Computed values

## orthorhombic Sr6SbS4 (Cmcm, no. 63)
r2SCAN+rVV10 results
electrons per atom (filled shells, Sb 5s): 1.8
band centre from the Fermi level (filled shells, Sb 5s): -9.08 eV
electrons per atom (filled shells, Sb 5p): 4.9
band centre from the Fermi level (filled shells, Sb 5p): -2.22 eV
electrons per atom (filled shells, S 3p): 5.4
band centre from the Fermi level (filled shells, S 3p): -4.14 eV

## SrMnO2I (Cmcm)
HSE results
sizes of the largest moments within atomic spheres (Mn): 3.25 μB

## orthorhombic Sr2PdCuGa4 (Amm2, no. 38)
r²SCAN results
resistivity times mean free path along worst axis: 20.0 ×10⁻¹⁶ Ω m²

## FeCoRhPt (I-4m2)
r²SCAN results
plasma frequency: 6.13 eV
rms Fermi velocity: 5.81 ×10⁵ m/s
resistivity times mean free path: 8.90 ×10⁻¹⁶ Ω m²
lowest plasma frequency: 5.96 eV
highest plasma frequency: 6.21 eV
resistivity times mean free path along best axis: 8.30 ×10⁻¹⁶ Ω m²

## hexagonal SrRh6B4 (P6/mmm, no. 191)
r²SCAN results
mean Bader charge (Sr): 1.42 e
mean Bader charge (Rh): -0.23 e
mean Bader charge (B): -0.01 e

## orthorhombic Na2TbMoO4(PO4) (Ibca, no. 73)
r²SCAN results
volume: 14.4 Å³ per atom

## monoclinic Na2MgUSe4 (P2/m, no. 10)
r2SCAN+rVV10 results
electron density of states mass: 3.1 m_e
effective density of conduction states at 300 K: 1.4e+20 per cm³
distance to the next conduction band of its spin: 0.21 eV
distance to the conduction bottom of the other spin: 0.93 eV
hole mass: 1.6 m_e
hole density of states mass: 4.2 m_e

## fresnoite-type Ba2VSi2O8
r2SCAN+U results
hole mass (in the ab plane): 6.5 m_e

## orthorhombic La4Ni3Cu (Pmm2, no. 25)
r²SCAN results
elastic constant (C44): 17.9 GPa
elastic constant (C55): 10.3 GPa
elastic constant (C66): 10.3 GPa

## monoclinic RbTl2RuF8 (P2/m, no. 10)
HSE results
calculated least direct gap: 1.15 eV

## CaLaRhGe2 (C2/m)
r²SCAN results
formation energy: -0.82 eV per atom

## CaNi6Si4 (P-6m2)
r²SCAN results
field gradient Vzz (Ca): -1.50 ×10²¹ V/m²
field gradient's asymmetry (Ca): 0.00
quadrupole coupling size (Ca): 1.48 MHz
highest NQR line (Ca): 0.317 MHz

## orthorhombic Sc3Zn2Sn (Cmmm, no. 65)
r²SCAN results
resistivity times mean free path along worst axis: 45.2 ×10⁻¹⁶ Ω m²

## monoclinic ZnSnO2 (C2/m, no. 12)
r2SCAN shifted to the HSE06 gap results
calculated onset above band gap: 0.44 eV
onset of direct absorption at 10 per μm: 3.08 eV
direct absorption at 589 nm: 0.00 per μm
efficiency of an ideal solar cell 0.5 μm thick by direct absorption: 5.4 %

## monoclinic Cs3CuHg2F9 (C2/m, no. 12)
r²SCAN results
electron density of states mass: 1.5 m_e
effective density of conduction states at 300 K: 4.6e+19 per cm³
distance to the next conduction band of its spin: 0.25 eV
hole mass: 1.8 m_e
hole density of states mass: 3.1 m_e
effective density of valence states at 300 K: 1.4e+20 per cm³

## rhombohedral ZnMn3O7 (R-3, no. 148)
r2SCAN+U+rVV10 results
shear modulus: 50.9 GPa
Young's modulus: 134 GPa
Poisson ratio: 0.31
density: 4.91 g/cm³
hydrostatic bulk modulus: 103 GPa
universal anisotropy index: 6.8

## orthorhombic MnScInTe3 (Cmcm, no. 63)
r2SCAN+rVV10 results
mean Bader charge (Mn): 0.84 e
mean Bader charge (Sc): 1.68 e
mean Bader charge (In): 0.58 e
mean Bader charge (Te): -1.03 e

## monoclinic SrIn2TiF8 (P2/m, no. 10)
r2SCAN+U+rVV10 results
density: 4.25 g/cm³

## trigonal Zr3GaCN (P-3m1, no. 164)
r²SCAN results
shear modulus: 109 GPa
Young's modulus: 268 GPa
Poisson ratio: 0.23
density: 6.71 g/cm³
hydrostatic bulk modulus: 166 GPa
universal anisotropy index: 0.05

## Ce2Ru2Pb (Cmmm)
r²SCAN results
wavelength (dip in reflectance): 500 nm
reflectance (dip in reflectance): 54 %

## tetragonal Ca2Rh3IrSi4 (P-4m2, no. 115)
r²SCAN results
bulk modulus: 146 GPa

## tetragonal Y2ScInO (P4/mmm, no. 123)
r²SCAN results
formation energy: -1.57 eV per atom

## orthorhombic LiNd4Ge4 (Pnma, no. 62)
r²SCAN results
mean Bader basin volume (Li): 4.1 Å³
mean Bader basin volume (Nd): 22.7 Å³
mean Bader basin volume (Ge): 32.7 Å³

## tetragonal La2MnIr3Sb4 (P-4m2, no. 115)
r²SCAN results
volume: 22.3 Å³ per atom

## monoclinic C6H8O4Zn (P2/c, no. 13)
r2SCAN+rVV10 results
mean Bader basin volume (Zn): 10.6 Å³
mean Bader basin volume (H): 6.6 Å³
mean Bader basin volume (C): 7.3 Å³
mean Bader basin volume (O): 16.1 Å³

## hexagonal Zr6AuTe2 (P-62m, no. 189)
r²SCAN results
mean interband ε2 from 800 to 2500 nm: 43

## triclinic BiSe2 (bismuth diselenide) (P1, no. 1)
r2SCAN+rVV10 results
electrons per atom (filled shells, Bi 6s): 1.9
band centre from the valence band top (filled shells, Bi 6s): -10.47 eV
electrons per atom (filled shells, Bi 6p): 2.3
electrons per atom (filled shells, Se 4p): 4.4
band centre from the valence band top (filled shells, Se 4p): -2.41 eV

## C26H20N2 (C2)
HSE results
calculated least direct gap: 2.53 eV
calculated band gap with spin-orbit coupling: 2.53 eV

## orthorhombic GaSnF5 (Immm, no. 71)
r²SCAN results
energy above hull: 73 meV/atom
cohesive energy: 4.12 eV/atom
density: 4.28 g/cm³
formation energy with spin-orbit coupling: -2.611 eV/atom

## orthorhombic AgAu10Ga2 (Fmmm, no. 69)
r²SCAN results
calculated band gap with spin-orbit coupling: 0.00 eV

## monoclinic LiAg3Ir2O6 (C2/m, no. 12)
r²SCAN results
magnetic moment: 0.17 μB per atom

## tetragonal La2CoZnN (P4/mmm, no. 123)
r²SCAN results
interband ε2 (0.5 eV): 44
interband ε2 (0.75 eV): 38
interband ε2 (1 eV): 29
interband ε2 (1.25 eV): 23
interband ε2 (1.5 eV): 23
interband ε2 (2 eV): 17